Q: What does DFT-PBEsol give for NiK2O2 (#139)?
A: The formation energy is -1.17 eV/atom.

Q: What does MACE-MPA-0 (machine-learned potential) give for MnTi2CN2 (#156)?
A: The elastic constant C44 is 144.4 GPa.

Task: estimate the EAM (force field) result for NiFe (#123) (same cell size and shape as FePd) (remark: without LO-TO splitting).
Answer: highest zone-center phonon 191 cm-1

Task: estimate the DFT (LDA) result for vacancy-ordered double perovskite cesium hexachlorotellurate (uniaxial strain ε = -0.5% along [110]) (remark: doubtful).
Answer: electron effective mass 0.48 m_e